Computed values

We ran PBEsol on intermetallic PtAl7 [P-1] (remark: without LO-TO splitting) and found that its maximum zone-center phonon frequency (no LO-TO splitting) is 363 1/cm.

When cadmium zinc oxide (CdZn6O7) [R3m] is calculated with r2SCAN (remark: without LO-TO splitting), the maximum zone-center phonon frequency (no LO-TO splitting) is 588 1/cm.

We ran PET-OMAD-S (machine-learned potential) on intermetallic Pt2CdCu [P4mm] (remark: without LO-TO splitting) and found that its maximum zone-center phonon frequency (no LO-TO splitting) is 211 1/cm.

When intermetallic YHfInGa [F-43m] is calculated with PBEsol (remark: without LO-TO splitting), the maximum zone-center phonon frequency (no LO-TO splitting) is 172 1/cm.

We ran r2SCAN+rVV10 on tin oxide (SnO) [Pca2_1] (remark: without LO-TO splitting) and found that its maximum zone-center phonon frequency (no LO-TO splitting) is 534 1/cm.

When intermetallic Mn3Pb [P6_3/mmc] is calculated with MACE-MPA-0 (machine-learned potential) (remark: without LO-TO splitting), the maximum zone-center phonon frequency (no LO-TO splitting) is 159 1/cm.

When intermetallic CdAgBi [P6_3mc] (on the lattice of SrAgBi) is calculated with SevenNet-0 (machine-learned potential) (remark: without LO-TO splitting), the maximum zone-center phonon frequency (no LO-TO splitting) is 129 1/cm.

We ran r2SCAN on indium aluminum arsenide (InAl5As6) [P3m1] (remark: without LO-TO splitting) and found that its maximum zone-center phonon frequency (no LO-TO splitting) is 387 1/cm.